First-principles data

hydroxylated α-Al$_2$O$_3$(0001) with 15.3 bridging OH per nm², reaction O-TiCl3* + H2O → O-TiCl2(OH)* + HCl (co-reactant's ligand exchange; following O-H* + TiCl4 → O-TiCl3* + HCl; the grafted Ti is bonded to one O and two OH of the surface), A$_{cell}$ = 1.37 nm²
functional: transition-state theory on HSE06-D3(BJ)//r2SCAN+rVV10
remark: r2SCAN+rVV10 missed its lab check on barriers; the products lie above the transition state
common logarithm of the rate coefficient in s⁻¹ for reaction from the adsorbed state at T = 300 °C: 4.1
common logarithm of the rate coefficient in s⁻¹ for reaction from the adsorbed state at T = 400 °C: 5.2

tetragonal perovskite barium titanate, substitutional Sc impurity at the Ti site, each chemical potential set to the energy per atom of the pure element
functional: rev-vdW-DF2 with HSE06 band edges
remark: the perfect host is probably unstable at 0 K; not checked against measurements
defect formation energy E^f for a mid-gap Fermi level: 0.28 eV
favoured charge state with the Fermi energy at the middle of the band gap: -1 e

SiMe3(NMe2) adsorbed on bare 4H-SiC(11-20), coverage 0.93 per nm², reacted: split into SiC4H12N (on C and Si) and CH3 (on Si), 1 Si-C bond opened
functional: RPBE-D3//r2SCAN+rVV10
remark: the same calculation in r2SCAN+rVV10 missed its lab check; other products may be lower
reactive adsorption energy E$_{ads}$ vs. gas-phase adsorbate (more negative = stronger binding): -3.79 eV

Mo((CH3)3CN)2(N(CH3)2)2 adsorbed on Si-terminated tetragonal MoSi2(112) precovered with 3.6 I per nm², 1.65 nm² cell
functional: RPBE//rev-vdW-DF2
remark: the same calculation in rev-vdW-DF2 missed its lab check on clean surfaces; it binds differently on the clean surface
change in adsorbate binding energy from the clean surface (positive = weakened, negative = strengthened): 1.33 eV

reaction of SiH$_2$I$_2$ with Si$_2$Cl$_6$ to form SiHI$_2$SiCl$_3$ and SiHCl$_3$ in the gas phase
functional: r2SCAN-D4//ωB97X-D3(BJ)
remark: not checked against measurements
enthalpy of reaction at 298 K: -8.7 kJ mol⁻¹

interstitial H atom near the interface of a Si$_4$O$_5$N$_2$ layer on Si(001), d = 0.0 Å from interface 1 into a-Si$_4$O$_5$N$_2$, bonding: 1 Si (q = +1), 1 Si (q = -1)
functional: TASK
remark: one site in one model; shallow levels aren't counted; includes a wider rearrangement of the stack; its rebonding leaves an atom further out short of a bond
stable charge state at the Si VBM: 1 e
stable charge state at the Si CBM: -1 e

ferroelectric o-phase (Pca21) HfO$_2$ (001) layer between two grounded Ti-terminated TiN (111) contacts, 8 cation planes thick, rock-salt TiN strained to fit the film, abrupt single-domain model, polarization counted from cubic fluorite, with 1/2 O removed and 1/2 N added for each outermost cation at its top interface
functional: LDA on r2SCAN+rVV10 geometries
remark: not checked against measurements; a band edge is near the Fermi level in r2SCAN+rVV10, so carriers may spill into the film; electrons in the film probably pin an interface's barrier
interface-averaged electron Schottky barrier in the up-polarized state minus that in the down-polarized state: -0.63 eV

Hf(HCl)(NH2)CpCl adsorbed on Hf/N-terminated HfN(100)
functional: rev-vdW-DF2
remark: some starts fell apart, so it may be short-lived
largest C-C bond length inside the adsorbate: 1.58 Å
longest intra-adsorbate Hf-Cl bond length: 3.11 Å
internal Cl-H bond length of the adsorbate: 1.31 Å
internal Hf-N bond length of the adsorbate: 2.20 Å

(101)-oriented α-cristobalite SiO$_2$ with 4.9 single surface silanol groups per square nanometer, etch step (*NH)SiF(CH3)2 + H2O(g) → *NH2 + SiF(CH3)2(OH)(g) (H2O breaking the last Si-N back bond), A$_{cell}$ = 1.63 nm²
functional: RPBE//r2SCAN+rVV10
remark: not checked against measurements
adsorption energy E$_{ads}$ before reaction (negative = exothermic): -0.20 eV
energy of the separated products relative to the separated reactants: -0.43 eV
ΔE$_{rxn}$ from isolated reactants to adsorbed products (before desorption): -0.44 eV
desorption energy of the gas-phase product: 0.01 eV

fcc Rh Σ5 (001) twist grain boundary containing Mg, Rh substitutional site, 1.1 Å off the boundary plane, 1 solute/0.72 nm²
functional: r2SCAN
remark: this method missed its lab check
E$_{seg}$ relative to a substitutional site in bulk Rh (negative if bound): -0.14 eV

indium zinc oxide (amorphous, 1 In per 2 Zn), O atom (neighbours Zn at 1.89 Å (which has 3 O), Zn at 1.96 Å (4 O), Zn at 2.00 Å (4 O), Zn at 2.05 Å (4 O); 3.11 Å from the defect) at an O vacancy (charge 0; the missing O was bonded to 2 In and 2 Zn; nearest metals In at 1.5 Å, Zn at 1.9 Å, Zn at 2.4 Å, In at 2.5 Å and Zn at 2.9 Å)
functional: HSE06 on r2SCAN geometries
remark: such values missed their lab check; a learned potential made the glass; includes a lasting rearrangement of the glass
C_Q(¹⁷O): 2.44 MHz
EFG asymmetry parameter η: 0.35

indium zinc oxide (amorphous, 5 In per 1 Zn), O atom (bonded to 3 In and 1 Zn at 1.97 to 2.39 Å), defect-free, melt-quenched sample 3
functional: r2SCAN with semicore states
remark: such values missed their lab check; a learned potential made the glass
C_Q(¹⁷O): -2.30 MHz